DFT (PBEsol) predicts that Ag3Cu3Sn2 (Pmm2) ((001) in-plane biaxial strain of +1%) has a longest distance from Ag to its first shell of neighbours of 3.041 Å and a strain normal to the (001) plane of -1.415 %.
DFT (PBE) predicts that ZrW2TaSi4 (Pm) has a density of states within about 0.2 eV of the Fermi level of 0.616 states/eV per atom.
DFT (PBE) predicts that RbAgGeF6 (P3m1) has a volume of 17.2 Å³ per atom.
HSE06@PBE gives ordered Cd0.5Zn0.5S (P3m1) ((0001) in-plane biaxial strain of +0.5%) a calculated band gap of 2.37 eV.